Simulation summary

r²SCAN+rVV10 gives amorphous Hf0.56Al0.35Si0.09O1.82 (remark: a learned potential made the glass) an ε_∞ of 3.66 and an ε_s of 14.3. r²SCAN+rVV10 predicts that amorphous silicon-hydrogen (95 at.% Si and 5 at.% H, density 2.219 g/cm³) (remark: a learned potential made the glass) has a Young's modulus (Y) of 109.446 GPa, a bond length (mean) of 2.364 angstrom, a formation energy of 0.263 eV atom⁻¹ and a hydrostatic stress (compression positive) of -0.773 GPa. r²SCAN+rVV10 predicts that amorphous Zr0.69Si0.25Hf0.06Ox (remark: a learned potential made the glass) has an ε_∞ of 4.15 and an ε_s of 18.0. r2SCAN predicts that amorphous Co0.77B0.13Ti0.1 (remark: a learned potential made the glass) has a mass density of 8.017 g cm⁻³, an average CN of 12.31, a bond length (mean) of 2.479 angstrom and a formation energy of -0.016 eV atom⁻¹. r2SCAN gives amorphous Hf0.59Bi0.14Ba0.06Te0.21O1.87 (remark: a learned potential made the glass) a low-frequency dielectric constant of 16.761. r²SCAN+rVV10 gives amorphous Zr0.8La0.2O1.9 (remark: a learned potential made the glass; this method failed its lab check; its conductivities tend to be low) an Allen-Feldman thermal conductivity at 600 K of 1.07 W/m·K. r²SCAN+rVV10 gives amorphous Ge0.33Ti0.27Si0.24Ta0.16O2.08 (remark: a learned potential made the glass) a mass density of 3.894 g cm⁻³, a Young's modulus (Y) of 54.284 GPa, an average cation CN of 4.446, a bond length (mean) of 1.786 angstrom and a formation energy of -2.632 eV atom⁻¹. r2SCAN gives amorphous Ti0.64Ni0.36 (remark: a learned potential made the glass) a resistivity ρ at 300 K (Kubo-Greenwood) of 205 μΩ·cm.